Formula	Symmetry	Method	Result
rhombohedral BaIn2Li2Sn2	R-3m	r2SCAN meta-GGA	formation energy -0.5 eV per atom
trigonal Hf3Mn8Nb	P3m1	r2SCAN meta-GGA	electrons per atom (filled shells, Hf 5d) 3.2; band centre from the Fermi level (filled shells, Hf 5d) -1.98 eV; electrons per atom (filled shells, Nb 4d) 4.4; band centre from the Fermi level (filled shells, Nb 4d) -1.90 eV; electrons per atom (filled shells, Mn 3d) 5.7; band centre from the Fermi level (filled shells, Mn 3d) -2.82 eV
tetragonal Cu2EuKTe4	P4mm	r²SCAN+rVV10	formation energy -0.8 eV per atom
rhombohedral BaNiRh2	R-3m	r2SCAN meta-GGA	mean Bader basin volume (Ba) 28.6 Å³; mean Bader basin volume (Ni) 17.6 Å³; mean Bader basin volume (Rh) 21.7 Å³
Pd3S2	C2/c	HSE06 hybrid DFT	calculated band gap 0.0 eV
orthorhombic AlCl2FeO2	Pmm2	r²SCAN+U+rVV10 shifted to the HSE06 gap	refractive index at 589 nm (along a) 2.07; refractive index at 589 nm (along b) 1.97; refractive index at 589 nm (along c) 2.00
hexagonal CuSe8Ta4	P6_3/mmc	r2SCAN meta-GGA	mean Bader charge (Cu) 0.56 e; mean Bader charge (Ta) 1.57 e; mean Bader charge (Se) -0.85 e
tetragonal SY2	P4/nmm	r²SCAN+rVV10	formation energy -1.5 eV per atom
YZrPt	Pnma	r2SCAN meta-GGA	unscreened plasma energy of free electrons 2.70 eV; least unscreened plasma energy over polarisations 2.35 eV; lowest plasmon 13.55 eV; sunlight absorbed by an opaque piece 49 %; daylight through a 10 nm film 30 %; width of hyperbolic range 0.00 eV
tetragonal Cl2FKV	P4/mmm	HSE06 hybrid DFT	sizes of the largest moments within atomic spheres (V) 2.21 μB
hexagonal Ga3NiRh2Ti3	P-62m	r2SCAN meta-GGA	permittivity at 633 nm (ε1) 9.7; permittivity at 633 nm (ε2) 28
CsPaH2Br8	P-1	r²SCAN+rVV10	formation energy -1.3 eV per atom
hexagonal BFeNb	P-62m	r2SCAN meta-GGA	plasma frequency 2.20 eV; rms Fermi velocity 2.22 ×10⁵ m/s; resistivity times mean free path 26.3 ×10⁻¹⁶ Ω m²; lowest plasma frequency 1.77 eV; highest plasma frequency 2.88 eV; resistivity times mean free path along best axis 16.9 ×10⁻¹⁶ Ω m²
Sc8NiCu2	C2/m	r2SCAN meta-GGA	elastic constant (C11) 111 GPa; elastic constant (C12) 49.7 GPa; elastic constant (C13) 54.1 GPa; elastic constant (C22) 125 GPa; elastic constant (C23) 51.5 GPa; elastic constant (C33) 120 GPa
orthorhombic Ag2In4Sr	Pnma	r2SCAN meta-GGA	resistivity times mean free path along worst axis 30.1 ×10⁻¹⁶ Ω m²
La5CoPb3	P63/mcm	r2SCAN meta-GGA	calculated band gap with spin-orbit coupling 0.00 eV